IrCl6F2 in P21/c / r2SCAN+rVV10 / effective electron mass at 21° to the a* axis 2.9 m0 / electron effective mass along b 10 m0
Au6MnSn in C2/m, no. 12 / r²SCAN / stiffness matrix element C11 155 GPa / stiffness matrix element C12 117 GPa / stiffness matrix element C13 108 GPa / stiffness matrix element C22 143 GPa / stiffness matrix element C23 123 GPa / stiffness matrix element C33 130 GPa
Au3La4Ru in Pm, no. 6 / r²SCAN / ⟨V_Bader⟩(La) 23.7 Å3 / ⟨V_Bader⟩(Ru) 28.0 Å3 / ⟨V_Bader⟩(Au) 30.6 Å3
S2Se2Te2W3 in P3m1, no. 156 / r2SCAN+rVV10 / per-atom electron population of the occupied Se(4p) states 4.2 / DOS-weighted average of E − E_VBM over occupied Se 4p states -4.02 eV / per-atom electron population of the occupied S(3p) states 4.3 / DOS-weighted average of E − E_VBM over occupied S 3p states -4.74 eV
C11H9N5O8 in Cc, no. 9 / r2SCAN+rVV10 / per-atom electron population of the occupied N(2p) states 2.6 / DOS-weighted average of E − E_VBM over occupied N 2p states -7.23 eV
Ir9RhV2 in P4/mmm, no. 123 / r²SCAN / Bader partial charge averaged over V sites 1.41 e / Bader partial charge averaged over Rh sites 0.14 e / Bader partial charge averaged over Ir sites -0.33 e
RbNa2AgF8 in P-1 / r²SCAN / CBM effective mass 11.00 m0
In5Ni3Sc2 in Cmc21, no. 36 / r²SCAN / Sc 3d projected DOS at the Fermi level (states/eV per Sc atom) 0.79 / Ni 3d projected DOS at the Fermi level (states/eV per Ni atom) 0.43 / In 5s projected DOS at the Fermi level (states/eV per In atom) 0.050 / In 5p projected DOS at the Fermi level (states/eV per In atom) 0.32